{"formula": "MgSbSe2I", "sg": "C2/m", "case": "[100] axis strained uniaxially by +0.8%", "xc": "DFT (r2SCAN)", "distance from iodine to the furthest atom in its first coordination sphere [Å]": 2.846, "average transverse strain [%]": -0.142}